Q: What does PBEsol give for Sb2Ga2S5Se (C2)?
A: The volume per atom is 24 A^3/atom.